Relaxed structures from a DFT study of Mn on B's site at the P core of the 30° Shockley partial in BP (F-43m)

They can include metastable forms and reference structures, such as a clean host or a free molecule. Learned potentials proposed many of the starting structures, and made any amorphous part.

The defect in the dipole's cell (B287MnP288, charge -1, net moment 5 μB), relaxed in r2SCAN:
576
Lattice="17.1489 -15.7539 0.7958 16.2748 15.7539 -0.6512 0 0 12.8304" pbc="T T T"
P 10.03 7.571 -0.244
B 11.891 8.214 -0.152
B 22.995 8.188 -0.195
P 13.771 4.906 -0.098
P 19.336 4.91 -0.081
B 15.625 5.559 -0.078
B 21.173 5.572 -0.124
P 15.608 7.524 -0.092
P 21.156 7.525 -0.134
B 17.461 8.174 -0.089
P 17.465 10.136 -0.068
P 11.903 10.179 -0.134
B 13.773 10.816 -0.075
B 19.314 10.785 -0.086
P 17.548 2.288 -0.01
Mn 7.979 2.845 -0.04
B 13.827 2.939 -0.041
B 19.38 2.949 -0.036
P 19.337 12.745 -0.034
P 13.817 12.779 -0.013
B 15.689 13.432 0.011
P 15.795 -0.335 0.091
B 12.132 0.307 0.086
B 17.623 0.324 0.07
B 10.373 -2.353 0.247
B 21.468 -2.277 0.213
P 10.338 -0.381 0.161
P 23.415 -5.541 0.359
B 8.579 -5.026 0.38
B 25.288 -4.86 0.449
P 8.58 -3.114 0.376
P 25.292 -2.857 0.408
P 6.721 -5.631 0.469
B 4.899 -2.367 0.58
B 27.209 -2.251 0.73
P 4.939 -0.383 0.708
B 3.165 0.329 0.786
P 32.962 -0.335 0.924
B 31.146 0.336 0.968
P 3.332 2.311 0.964
B 5.225 2.937 0.999
P 27.365 -0.282 1.089
P 5.307 4.92 1.08
B 27.597 3.024 1.228
P 27.618 4.965 1.257
B 7.182 5.604 1.254
B 9.07 8.221 1.325
P 25.767 2.396 1.411
P 10.968 4.896 1.43
B 23.934 5.608 1.374
P 23.924 7.547 1.381
B 22.142 2.968 1.506
P 16.562 4.905 1.535
P 22.106 4.926 1.467
B 12.828 5.561 1.488
B 18.407 5.56 1.524
P 12.817 7.535 1.467
P 18.387 7.52 1.511
B 14.679 8.182 1.508
B 20.232 8.172 1.482
P 20.232 10.126 1.499
P 14.69 10.15 1.53
B 16.551 10.8 1.546
P 7.686 -0.534 1.599
B 20.406 0.335 1.644
P 9.331 2.119 1.624
P 14.773 2.285 1.592
P 20.319 2.298 1.567
B 11.092 2.916 1.557
B 16.613 2.942 1.584
P 16.589 12.766 1.603
B 18.444 13.422 1.595
B 16.815 -12.772 1.743
P 13.033 -0.348 1.722
P 18.577 -0.329 1.676
P 24.074 -0.274 1.669
B 14.862 0.32 1.688
P 14.962 -13.434 1.751
P 16.864 -10.808 1.802
B 18.725 -10.155 1.817
P 18.744 -8.187 1.844
B 15.035 -7.531 1.842
P 15.022 -5.572 1.834
B 16.866 -4.914 1.822
P 16.824 -2.952 1.779
B 13.117 -2.311 1.795
B 18.667 -2.293 1.775
B 9.441 0.208 1.794
B 13.185 -10.141 1.852
P 13.191 -8.188 1.872
B 20.606 -7.534 1.884
P 20.6 -5.562 1.87
B 11.323 -4.945 1.89
B 22.46 -4.894 1.93
P 11.293 -2.989 1.857
P 22.428 -2.924 1.864
B 24.282 -2.23 1.923
P 24.339 -8.178 2.046
B 9.498 -7.564 1.969
P 9.492 -5.623 1.976
B 7.652 -2.435 1.968
B 25.761 0.536 1.987
P 26.233 -5.544 2.099
B 5.801 -4.987 2.098
P 5.815 -3.045 2.13
B 28.117 -4.916 2.254
P 28.154 -2.946 2.321
B 6.029 0.291 2.266
B 30.055 -2.311 2.395
P 2.259 -0.344 2.371
B 0.443 0.331 2.418
P 30.241 -0.333 2.558
B 28.463 0.339 2.635
P 6.23 2.254 2.595
P 28.509 2.333 2.775
P 8.144 4.863 2.89
B 26.698 5.616 2.882
B 8.174 2.845 2.98
B 24.838 3.115 2.978
P 24.84 5.015 2.973
B 10.011 5.548 2.994
P 10.006 7.54 2.962
B 23.002 8.178 3.013
P 23.056 2.335 3.114
P 13.777 4.905 3.114
P 19.341 4.909 3.126
B 15.628 5.561 3.131
B 21.179 5.569 3.083
P 15.61 7.526 3.116
P 21.159 7.523 3.074
B 11.878 8.191 3.056
B 17.464 8.178 3.119
P 17.471 10.141 3.138
P 11.891 10.168 3.076
B 13.765 10.808 3.136
B 19.324 10.793 3.12
B 23.09 0.357 3.219
P 12.019 2.274 3.182
P 17.555 2.288 3.199
B 13.851 2.938 3.191
B 19.388 2.948 3.17
P 13.807 12.776 3.2
P 19.358 12.757 3.168
B 15.679 13.43 3.224
P 17.71 -13.437 3.34
P 15.812 -0.334 3.297
P 21.304 -0.314 3.283
B 12.088 0.303 3.325
B 17.643 0.325 3.274
B 14.068 -12.762 3.383
B 19.573 -12.778 3.363
P 14.099 -10.802 3.436
P 19.646 -10.811 3.422
B 15.948 -10.148 3.417
P 15.96 -8.186 3.441
B 17.813 -7.532 3.444
P 17.802 -5.568 3.435
B 14.092 -4.922 3.439
P 14.054 -2.962 3.4
P 19.612 -2.947 3.403
B 15.887 -2.298 3.373
B 21.457 -2.276 3.424
P 10.266 -0.428 3.422
B 21.526 -10.169 3.473
P 10.427 -8.202 3.548
P 21.545 -8.188 3.503
B 12.267 -7.54 3.488
P 12.256 -5.588 3.483
B 19.654 -4.912 3.455
B 10.37 -2.364 3.484
B 23.409 -7.51 3.607
P 23.415 -5.534 3.574
B 8.555 -4.965 3.595
P 8.544 -3.005 3.595
P 25.304 -2.869 3.61
P 6.72 -5.628 3.679
B 25.293 -4.864 3.656
B 4.94 -2.352 3.777
B 27.233 -2.263 3.92
P 5.08 -0.371 3.879
B 25.798 0.533 3.874
B 3.246 0.321 3.959
P 3.373 2.303 4.143
P 27.475 -0.297 4.188
P 32.937 -0.337 4.153
B 31.118 0.334 4.203
B 5.276 2.939 4.204
P 5.313 4.915 4.289
B 27.61 3.029 4.405
B 7.196 5.545 4.449
P 25.791 2.39 4.476
P 27.622 4.967 4.456
B 9.069 8.214 4.531
P 10.96 4.893 4.638
B 23.934 5.608 4.608
P 23.925 7.546 4.606
P 9.122 2.229 4.683
B 11.003 2.916 4.716
B 22.139 2.969 4.724
P 16.566 4.906 4.743
P 22.104 4.927 4.683
B 12.825 5.556 4.695
B 18.409 5.561 4.73
P 12.814 7.529 4.675
P 18.387 7.52 4.718
B 14.678 8.179 4.715
B 20.231 8.171 4.689
P 14.69 10.146 4.736
P 20.229 10.124 4.707
P 24.18 -0.266 4.765
P 14.789 2.286 4.804
P 20.317 2.298 4.784
B 16.623 2.943 4.796
B 16.552 10.798 4.752
P 16.593 12.764 4.805
B 18.452 13.422 4.795
P 13.055 -0.348 4.918
P 18.568 -0.329 4.901
B 14.877 0.32 4.888
B 20.39 0.335 4.875
P 14.952 -13.434 4.968
B 16.806 -12.771 4.957
P 16.862 -10.807 5.011
B 18.724 -10.152 5.026
P 15.021 -5.572 5.043
B 16.865 -4.914 5.031
P 16.823 -2.952 4.989
B 13.123 -2.313 5.001
B 18.664 -2.293 4.986
B 9.286 0.27 5.003
B 13.186 -10.139 5.056
P 13.192 -8.188 5.079
P 18.743 -8.184 5.052
B 15.035 -7.531 5.05
B 20.607 -7.532 5.091
P 20.603 -5.558 5.077
B 11.329 -4.954 5.099
B 22.464 -4.883 5.138
P 11.303 -3.003 5.067
P 22.439 -2.911 5.07
B 24.306 -2.22 5.114
P 24.353 -8.209 5.231
B 9.499 -7.567 5.167
P 9.495 -5.627 5.167
P 26.229 -5.546 5.307
B 5.795 -4.989 5.308
B 7.626 -2.434 5.267
P 5.799 -3.047 5.353
B 28.11 -4.915 5.466
P 28.143 -2.939 5.538
B 5.913 0.311 5.546
B 30.038 -2.308 5.609
P 2.292 -0.344 5.553
B 0.473 0.33 5.604
P 7.616 -0.54 5.671
P 30.153 -0.324 5.793
P 6.189 2.271 5.835
B 28.31 0.361 5.873
P 28.461 2.338 5.987
P 8.128 4.872 6.112
B 26.703 5.605 6.089
B 8.127 2.872 6.173
B 24.901 2.963 6.178
P 24.872 4.934 6.176
B 10.005 5.547 6.203
P 10.004 7.537 6.169
B 22.996 8.187 6.219
P 23.082 2.316 6.316
P 13.773 4.907 6.319
P 19.338 4.91 6.335
B 15.627 5.56 6.337
B 21.174 5.572 6.292
P 15.608 7.524 6.323
P 21.157 7.524 6.281
B 11.877 8.187 6.262
B 17.462 8.175 6.326
P 17.466 10.138 6.347
P 11.892 10.164 6.28
B 13.767 10.806 6.339
B 19.317 10.788 6.328
B 23.225 0.361 6.401
P 11.976 2.276 6.361
P 17.557 2.289 6.408
B 13.826 2.941 6.378
B 19.386 2.95 6.38
P 13.812 12.773 6.401
P 19.34 12.75 6.378
B 15.685 13.428 6.424
P 17.727 -13.438 6.534
P 15.799 -0.336 6.51
P 21.375 -0.313 6.472
B 12.131 0.31 6.503
B 17.627 0.324 6.487
B 14.04 -12.768 6.592
B 19.601 -12.78 6.552
P 14.09 -10.805 6.644
P 19.652 -10.812 6.624
B 15.942 -10.15 6.624
P 15.958 -8.186 6.648
P 17.802 -5.566 6.642
B 14.089 -4.923 6.649
P 14.051 -2.962 6.61
P 19.618 -2.943 6.608
B 15.884 -2.299 6.582
B 21.468 -2.272 6.628
P 10.337 -0.372 6.579
B 21.528 -10.171 6.682
P 21.545 -8.191 6.708
B 12.266 -7.545 6.697
B 17.811 -7.53 6.651
P 12.253 -5.594 6.693
B 19.656 -4.909 6.661
B 10.372 -2.352 6.668
P 10.423 -8.201 6.757
B 23.416 -7.535 6.802
P 23.417 -5.543 6.773
B 8.58 -5.03 6.796
P 8.581 -3.118 6.795
P 25.292 -2.858 6.823
P 6.721 -5.633 6.884
B 25.288 -4.862 6.864
B 4.904 -2.352 6.986
B 27.209 -2.252 7.145
P 4.953 -0.356 7.114
B 3.169 0.329 7.195
P 32.958 -0.338 7.335
B 31.144 0.335 7.38
P 3.35 2.309 7.359
B 5.257 2.948 7.429
P 27.364 -0.283 7.504
P 5.302 4.922 7.507
B 27.596 3.023 7.643
P 27.618 4.964 7.672
B 7.187 5.555 7.666
B 9.068 8.214 7.738
P 25.766 2.396 7.827
P 10.962 4.9 7.844
B 23.935 5.608 7.79
P 23.924 7.547 7.797
P 9.135 2.243 7.851
B 11.004 2.928 7.919
B 22.144 2.968 7.923
P 22.107 4.926 7.883
B 12.826 5.56 7.902
B 18.407 5.56 7.939
P 12.813 7.531 7.883
P 18.387 7.519 7.926
B 14.677 8.18 7.922
B 20.232 8.172 7.897
P 14.688 10.148 7.944
P 20.231 10.125 7.913
P 7.67 -0.544 8.018
P 14.776 2.286 8.002
P 20.321 2.298 7.984
B 16.616 2.942 7.996
P 16.563 4.905 7.95
B 16.549 10.798 7.96
P 16.586 12.764 8.016
B 18.441 13.419 8.006
B 16.804 -12.771 8.147
P 13.028 -0.344 8.14
P 18.578 -0.329 8.092
P 24.074 -0.273 8.084
B 9.382 0.288 8.146
B 14.86 0.321 8.103
B 20.407 0.336 8.061
P 14.955 -13.434 8.16
P 16.861 -10.807 8.213
B 18.722 -10.152 8.227
B 16.866 -4.914 8.238
P 16.826 -2.952 8.195
B 13.116 -2.309 8.21
B 18.667 -2.293 8.19
B 13.184 -10.142 8.268
P 13.191 -8.19 8.288
P 18.742 -8.185 8.256
B 15.035 -7.532 8.258
B 20.604 -7.532 8.296
P 15.022 -5.573 8.25
P 20.599 -5.56 8.283
B 11.324 -4.946 8.304
B 22.458 -4.89 8.339
P 11.293 -2.989 8.27
P 22.428 -2.921 8.276
B 24.282 -2.229 8.337
P 24.349 -8.204 8.441
B 9.498 -7.565 8.385
P 9.492 -5.624 8.393
B 7.648 -2.441 8.385
B 25.762 0.537 8.403
P 26.231 -5.548 8.511
B 5.8 -4.988 8.509
P 5.809 -3.047 8.539
B 28.115 -4.92 8.668
P 28.153 -2.948 8.736
B 6.014 0.287 8.691
B 30.054 -2.313 8.809
P 2.252 -0.347 8.779
B 0.438 0.33 8.825
P 30.24 -0.334 8.972
B 28.463 0.338 9.05
P 6.194 2.256 9.028
P 28.509 2.332 9.19
P 8.127 4.877 9.317
B 26.699 5.616 9.298
B 8.129 2.869 9.351
B 24.839 3.116 9.394
P 24.84 5.015 9.389
B 10.005 5.551 9.411
P 10.004 7.542 9.377
B 23.002 8.18 9.428
P 23.058 2.335 9.531
P 13.772 4.906 9.525
P 19.341 4.909 9.542
B 15.625 5.56 9.544
B 21.179 5.57 9.498
P 15.608 7.524 9.53
P 21.159 7.524 9.489
B 11.877 8.191 9.471
B 17.461 8.175 9.533
P 11.891 10.169 9.491
B 19.318 10.786 9.534
B 23.091 0.356 9.635
P 11.983 2.28 9.565
P 17.555 2.289 9.612
B 13.83 2.938 9.576
B 19.388 2.948 9.586
P 17.468 10.137 9.553
B 13.765 10.808 9.55
P 19.349 12.747 9.581
P 13.808 12.776 9.615
B 15.679 13.43 9.638
P 17.697 -13.437 9.733
B 19.55 -12.775 9.746
P 15.81 -0.334 9.711
P 21.304 -0.314 9.699
B 12.068 0.313 9.73
B 17.642 0.325 9.689
B 14.068 -12.763 9.796
P 19.638 -10.808 9.83
B 15.947 -10.149 9.831
P 17.802 -5.568 9.85
P 14.053 -2.961 9.814
P 19.613 -2.948 9.818
B 15.887 -2.298 9.787
B 21.457 -2.276 9.839
P 10.233 -0.385 9.805
P 14.099 -10.803 9.851
B 21.515 -10.161 9.892
P 15.96 -8.186 9.856
P 21.54 -8.183 9.914
B 12.267 -7.54 9.903
B 17.812 -7.532 9.859
P 12.256 -5.588 9.896
B 14.092 -4.922 9.854
B 19.654 -4.912 9.869
B 10.36 -2.341 9.871
P 10.427 -8.202 9.964
B 23.407 -7.509 10
P 23.414 -5.533 9.973
B 8.554 -4.962 10.01
P 8.542 -3 10.011
P 25.304 -2.869 10.023
P 6.718 -5.626 10.093
B 25.293 -4.863 10.067
B 4.925 -2.374 10.182
B 27.233 -2.263 10.334
P 5.045 -0.409 10.281
B 25.798 0.533 10.29
B 3.226 0.317 10.364
P 3.311 2.307 10.519
P 27.476 -0.296 10.603
P 32.937 -0.337 10.567
B 31.119 0.334 10.616
B 5.163 2.942 10.566
P 5.296 4.921 10.702
B 27.612 3.029 10.822
B 7.173 5.611 10.843
P 25.792 2.39 10.892
P 27.623 4.967 10.872
B 9.069 8.224 10.944
P 9.18 2.212 10.978
B 23.934 5.61 11.023
P 23.924 7.549 11.021
B 11.014 2.924 11.114
B 22.138 2.969 11.14
P 10.96 4.903 11.053
P 22.104 4.927 11.099
B 12.824 5.561 11.107
B 18.406 5.56 11.145
P 12.816 7.534 11.09
P 18.386 7.519 11.133
B 14.679 8.181 11.129
B 20.23 8.171 11.104
P 20.228 10.123 11.123
P 24.18 -0.267 11.18
P 14.774 2.286 11.206
P 20.315 2.298 11.199
B 16.613 2.942 11.203
P 16.562 4.905 11.157
P 14.692 10.149 11.151
B 16.553 10.799 11.167
P 16.594 12.764 11.221
B 18.452 13.42 11.211
P 13.045 -0.345 11.325
P 18.567 -0.329 11.316
B 14.869 0.321 11.297
B 20.389 0.334 11.29
P 14.954 -13.434 11.38
B 16.809 -12.772 11.367
P 16.861 -10.807 11.425
B 18.721 -10.152 11.44
B 16.865 -4.915 11.446
P 16.823 -2.952 11.404
B 13.119 -2.309 11.411
B 18.664 -2.293 11.401
B 9.282 0.279 11.404
B 13.188 -10.139 11.472
P 13.192 -8.187 11.494
P 18.743 -8.185 11.466
B 15.036 -7.531 11.466
B 20.606 -7.53 11.506
P 15.021 -5.572 11.458
P 20.603 -5.558 11.492
B 11.325 -4.945 11.506
B 22.465 -4.889 11.548
P 11.296 -2.988 11.467
P 22.44 -2.915 11.483
B 24.305 -2.223 11.528
P 24.337 -8.174 11.625
B 9.498 -7.565 11.581
P 9.493 -5.624 11.58
P 26.23 -5.54 11.721
B 5.794 -4.988 11.723
B 7.624 -2.421 11.684
P 5.797 -3.047 11.767
B 28.112 -4.91 11.881
B 5.838 0.241 11.941
P 28.144 -2.936 11.952
B 30.04 -2.306 12.025
P 2.287 -0.345 11.969
B 0.471 0.331 12.02
P 7.601 -0.518 12.085
P 5.926 2.172 12.141
P 30.156 -0.323 12.208
B 28.312 0.362 12.288
P 28.465 2.338 12.403
P 8.136 5.083 12.491
B 26.704 5.606 12.504
B 24.901 2.963 12.593
P 24.872 4.934 12.591
B 10.03 5.605 12.613
P 23.082 2.315 12.731
B 23.225 0.36 12.816
P 11.983 2.273 12.777
P 21.376 -0.316 12.886
P 17.724 -13.438 12.951
B 14.047 -12.768 13.008
B 19.592 -12.781 12.968
P 19.648 -10.813 13.039
B 15.944 -10.151 13.04
P 14.047 -2.961 13.022
P 19.618 -2.944 13.024
B 15.881 -2.298 12.996
P 14.092 -10.805 13.06
B 21.521 -10.167 13.096
P 15.959 -8.187 13.064
P 21.543 -8.189 13.124
B 12.264 -7.541 13.111
B 17.813 -7.532 13.067
P 12.25 -5.587 13.105
P 17.803 -5.567 13.057
B 14.088 -4.922 13.062
B 19.657 -4.91 13.077
P 10.422 -8.2 13.171
B 23.412 -7.527 13.218
